DFT results

With HISS, we obtain for B on Si's site with added H near the interface of nitrided SiO2 on the polar faces of 4H-SiC (3.7 Å deep on the 4H-SiC side of interface 1, nitrided SiO2/Si-face 4H-SiC(0001)) (remark: one site in one model; shallow levels aren't counted) a stable charge across the gap of 4H-SiC of 0.00 e.